Calculated properties

- wurtzite aluminum nitride (space group No. 186), (V_N + B_Al) complex, charge 0, spin 1/2, about Cs symmetry, nucleus: N with 1 B at 1.62 Å and 3 Al at 1.91 to 1.94 Å, 1.62 Å from the atom with the most spin, mean of 2 alike: r²SCAN on HSE06 geometries ¹⁴N nuclear quadrupole coupling constant 1.45 MHz, local spin population from Voronoi analysis 0.033 electrons